Calculated properties

compound, symmetry, method, lowest optical phonon frequency at Γ (imaginary shown as negative) [cm-1]
Ti2WMoC4, C2/m, PET-OMat-S (machine-learned potential), -52.13
hexagonal IrGe, P6₃mc, DFT-HSE06, -31.37
trigonal Pb₅SnS₅Se, P3m1, MACE-MPA-0 (machine-learned potential), 21.22
Sr2SnIrO6, C2/m, MACE-MPA-0 (machine-learned potential), 80.82